| Crystal | Symmetry | Method | Result |
|---|---|---|---|
| MnPd2Cu5 | No. 55 | r²SCAN | ħω_p 4.89 eV; √⟨v_F²⟩ 6.74 ×10⁵ m/s; product of electrical resistivity ρ and carrier mean free path λ 15.0 ×10⁻¹⁶ Ω m²; smallest principal plasma frequency 4.64 eV; maximum plasma frequency 5.15 eV; ρ × λ (best axis) 13.6 ×10⁻¹⁶ Ω m² |
| TiAu3Zn | No. 12 | r²SCAN | ħω_p 3.60 eV; √⟨v_F²⟩ 4.56 ×10⁵ m/s; product of electrical resistivity ρ and carrier mean free path λ 19.1 ×10⁻¹⁶ Ω m²; smallest principal plasma frequency 2.89 eV; maximum plasma frequency 3.93 eV; ρ × λ (best axis) 16.6 ×10⁻¹⁶ Ω m² |
| YPd4As2 | P42/mnm | r²SCAN | ħω_p 3.70 eV; √⟨v_F²⟩ 4.42 ×10⁵ m/s; product of electrical resistivity ρ and carrier mean free path λ 17.6 ×10⁻¹⁶ Ω m²; smallest principal plasma frequency 3.02 eV; maximum plasma frequency 4.79 eV; ρ × λ (best axis) 11.0 ×10⁻¹⁶ Ω m² |
| V3Ru5 | Cmmm | r²SCAN | ħω_p 4.29 eV; √⟨v_F²⟩ 3.88 ×10⁵ m/s; product of electrical resistivity ρ and carrier mean free path λ 11.3 ×10⁻¹⁶ Ω m²; smallest principal plasma frequency 3.69 eV; maximum plasma frequency 5.08 eV; ρ × λ (best axis) 7.94 ×10⁻¹⁶ Ω m² |
| YRu2BC | No. 63 | r²SCAN | ħω_p 3.78 eV; √⟨v_F²⟩ 3.15 ×10⁵ m/s; product of electrical resistivity ρ and carrier mean free path λ 12.1 ×10⁻¹⁶ Ω m²; smallest principal plasma frequency 2.81 eV; maximum plasma frequency 4.20 eV; ρ × λ (best axis) 9.45 ×10⁻¹⁶ Ω m² |
| Sc4CoNi2Cu | R-3m | r²SCAN | ħω_p 2.77 eV; √⟨v_F²⟩ 3.10 ×10⁵ m/s; product of electrical resistivity ρ and carrier mean free path λ 21.6 ×10⁻¹⁶ Ω m²; smallest principal plasma frequency 1.79 eV; maximum plasma frequency 3.14 eV; ρ × λ (best axis) 17.0 ×10⁻¹⁶ Ω m² |
| Y3Au7Al4 | No. 12 | r²SCAN | ħω_p 3.64 eV; √⟨v_F²⟩ 4.75 ×10⁵ m/s; product of electrical resistivity ρ and carrier mean free path λ 19.0 ×10⁻¹⁶ Ω m²; smallest principal plasma frequency 2.87 eV; maximum plasma frequency 4.55 eV; ρ × λ (best axis) 12.4 ×10⁻¹⁶ Ω m² |
| SrMgAg2Al | I-4m2 | r²SCAN | ħω_p 5.60 eV; √⟨v_F²⟩ 7.15 ×10⁵ m/s; product of electrical resistivity ρ and carrier mean free path λ 12.5 ×10⁻¹⁶ Ω m²; smallest principal plasma frequency 4.42 eV; maximum plasma frequency 6.11 eV; ρ × λ (best axis) 10.4 ×10⁻¹⁶ Ω m² |
| TbRe2SiC | No. 63 | r²SCAN | ħω_p 3.33 eV; √⟨v_F²⟩ 3.92 ×10⁵ m/s; product of electrical resistivity ρ and carrier mean free path λ 18.4 ×10⁻¹⁶ Ω m²; smallest principal plasma frequency 2.43 eV; maximum plasma frequency 4.55 eV; ρ × λ (best axis) 9.99 ×10⁻¹⁶ Ω m² |
| Ag3GaAl | No. 63 | r²SCAN | ħω_p 6.26 eV; √⟨v_F²⟩ 10.2 ×10⁵ m/s; product of electrical resistivity ρ and carrier mean free path λ 13.8 ×10⁻¹⁶ Ω m²; smallest principal plasma frequency 5.31 eV; maximum plasma frequency 6.83 eV; ρ × λ (best axis) 12.2 ×10⁻¹⁶ Ω m² |
| HfMnRuPt | F-43m | r²SCAN | ħω_p 2.93 eV; √⟨v_F²⟩ 4.74 ×10⁵ m/s; product of electrical resistivity ρ and carrier mean free path λ 30.7 ×10⁻¹⁶ Ω m²; transport spin polarisation 43 % |
| Y5PdGa2 | No. 55 | r²SCAN | ħω_p 1.84 eV; √⟨v_F²⟩ 2.39 ×10⁵ m/s; product of electrical resistivity ρ and carrier mean free path λ 37.0 ×10⁻¹⁶ Ω m²; smallest principal plasma frequency 1.27 eV; maximum plasma frequency 2.19 eV; ρ × λ (best axis) 28.4 ×10⁻¹⁶ Ω m² |